gas-phase reaction GeCl2(CO) → GeCl2 + CO | PBE0-D3(BJ) (remark: not checked against measurements; a ligand is only loosely held) | enthalpy of bond dissociation at 298 K: 15.0 kJ mol⁻¹ | ΔS of reaction at T = 298 K and p = 1 bar: 116 J/(mol K)
gas-phase reaction BCl2(Me-amd) → BCl2 + Me-amd, Me-amd: N,N'-dimethylacetamidinato | CCSD(T)//PBE0-D3(BJ) (remark: not checked against measurements; the program warned about an electronic state) | enthalpy of bond dissociation at 298 K: 532.8 kJ mol⁻¹
gas-phase reaction AlH2(nPr) → AlH2 + nPr | PBE0-D3(BJ) (remark: not checked against measurements) | enthalpy of bond dissociation at 298 K: 307.5 kJ mol⁻¹ | ΔS of reaction at T = 298 K and p = 1 bar: 164 J/(mol K)
gas-phase reaction AlMeCl2(SMe2) → AlMeCl2 + Me2S | PBE0-D3(BJ) (remark: this method missed its lab check) | enthalpy of bond dissociation at 298 K: 109.2 kJ mol⁻¹ | ΔS of reaction at T = 298 K and p = 1 bar: 158 J/(mol K)
gas-phase reaction TiCl3I → TiCl3 + I | ωB97M-V//PBE0-D3(BJ) (remark: unsure, as CCSD(T) disagrees) | enthalpy of bond dissociation at 298 K: 190.4 kJ mol⁻¹ | ΔG_r at 298 K and 1 bar: 150 kJ mol⁻¹ | ΔG_r at 500 K and 1 bar: 123 kJ mol⁻¹ | ΔG_r at 700 K and 1 bar: 96 kJ mol⁻¹
gas-phase reaction SiF4(NMe3) → SiF4 + NMe3 | ωB97M-V//PBE0-D3(BJ) (remark: not checked against measurements) | enthalpy of bond dissociation at 298 K: 53.7 kJ mol⁻¹ | ΔG_r at 298 K and 1 bar: 3 kJ mol⁻¹ | ΔG_r at 500 K and 1 bar: -31 kJ mol⁻¹ | ΔG_r at 700 K and 1 bar: -64 kJ mol⁻¹
gas-phase reaction Si(NEtMe)(OMe)3 → Si(NEtMe)(OMe)2 + OMe | PBE0-D3(BJ) (remark: not checked against measurements) | enthalpy of bond dissociation at 298 K: 480.4 kJ mol⁻¹ | ΔS of reaction at T = 298 K and p = 1 bar: 182 J/(mol K)
the gas-phase reaction GeH3(NHMe) → GeH3 + NHMe | CCSD(T)//PBE0-D3(BJ) (remark: not checked against measurements) | enthalpy of bond dissociation at 298 K: 323.5 kJ mol⁻¹
the gas-phase reaction BaI2 → BaI + I | ωB97M-V//PBE0-D3(BJ) (remark: not checked against measurements) | enthalpy of bond dissociation at 298 K: 361.9 kJ mol⁻¹ | ΔG_r at 298 K and 1 bar: 330 kJ mol⁻¹ | ΔG_r at 500 K and 1 bar: 307 kJ mol⁻¹ | ΔG_r at 700 K and 1 bar: 283 kJ mol⁻¹
gas-phase reaction Nb(tBu)Cl4 → NbCl4 + tBu | CCSD(T)//PBE0-D3(BJ) (remark: not checked against measurements) | enthalpy of bond dissociation at 298 K: 133.8 kJ mol⁻¹
gas-phase reaction CoEt(CO)4 → CoEt(CO)3 + CO | r2SCAN-D4//PBE0-D3(BJ) (remark: this method missed its lab check) | enthalpy of bond dissociation at 298 K: 113.9 kJ mol⁻¹
the gas-phase reaction ZrCl3(NEt2) → ZrCl2(NEt2) + Cl | ωB97M-V//PBE0-D3(BJ) (remark: not checked against measurements) | enthalpy of bond dissociation at 298 K: 489.3 kJ mol⁻¹ | ΔG_r at 298 K and 1 bar: 447 kJ mol⁻¹ | ΔG_r at 500 K and 1 bar: 418 kJ mol⁻¹ | ΔG_r at 700 K and 1 bar: 389 kJ mol⁻¹